Computed values

CsCl-type RhIn (Pm-3m), Mg substituting for In, 1 in 16; DFT (r2SCAN); N(E) within ~0.4 eV of EF: 0.438 states/eV per atom
tetragonal zirconium titanate (I4₁md, No. 109), Va_O⁰ defect (next to 2 Ti and 1 Zr), 36-atom supercell, referenced to the pure elements; DFT (PBEsol); formation energy E_f: 5.63 eV